First-principles data

We ran GGA-PBEsol on As3LiO8 (space group C2/m) (-3% (001) biaxial strain) (remark: doubtful) and found that its directionally averaged hole effective mass (harmonic mean) is 2.526 mₑ. When Mg3MoN4 (space group Pmn21) (+1.5% biaxial strain in the (010) plane) is calculated with HSE (remark: doubtful), the directionally averaged hole effective mass (harmonic mean) is 1.581 mₑ. When CdKO2Rb (space group I4mm) is calculated with PBEsol+D3(BJ), the directionally averaged hole effective mass (harmonic mean) is 1.766 mₑ. When carborundum (SiC) (space group P3m1) is calculated with MGGAC, the directionally averaged hole effective mass (harmonic mean) is 0.566 mₑ. As measured, SiC (6H, P63mc) has a hole mass of 1 m_e (p-type, Hall measurements).